Formula; Space group; Theory; Result; experimental value
NaErW2O8; I-4; r2SCAN shifted to the HSE06 gap; "zero-frequency electronic refractive index 2.02; electronic part of the relative permittivity (εel) 4.09; refractive index at 589 nm 2.06; long-wavelength birefringence 0.053; birefringence at a wavelength of 589 nm 0.057; Abbe value 36"; -
I2V; R-3m, no. 166; r2SCAN+U+rVV10; formation enthalpy -0.77 eV/atom; I2V (P-3m1): formation enthalpy -60.1 kcal/mol, or -0.869 eV/atom (298 K)
Ga4Sc2Y; Immm, no. 71; r2SCAN; "interband contribution to ε2 at 3 eV 9.3; interband contribution to ε2 at 5 eV 11"; -
C14H8F16I2N2; P-1, no. 2; r2SCAN+rVV10; "average QTAIM atomic volume of C 6.3 Å³; average QTAIM atomic volume of H 6.3 Å³; average QTAIM atomic volume of N 22.4 Å³; average QTAIM atomic volume of I 45.7 Å³; average QTAIM atomic volume of F 14.2 Å³"; -
TaCrSi2; Pbam; r2SCAN; "number of 5d electrons per tantalum atom in filled states 4.2; centroid of the occupied Ta 5d PDOS (EF = 0) -3.19 eV; number of 3d electrons per chromium atom in filled states 5.4; centroid of the occupied Cr 3d PDOS (EF = 0) -2.38 eV; number of 3p electrons per silicon atom in filled states 2.8; centroid of the occupied Si 3p PDOS (EF = 0) -4.45 eV"; -
C28H14I2N4S12; P-1, no. 2; r2SCAN+rVV10; "average QTAIM atomic volume of C 9.9 Å³; average QTAIM atomic volume of H 6.2 Å³; average QTAIM atomic volume of N 21.5 Å³; average QTAIM atomic volume of S 23.7 Å³; average QTAIM atomic volume of I 42.4 Å³"; -
Cl2H8MnN4; C2/m, no. 12; r2SCAN+rVV10; B0 29 GPa; -
Ba2Cu2O5; Pna21, no. 33; r2SCAN+SOC; "VB spin splitting 2 meV; conduction-electron spin splitting 0.00 meV"; -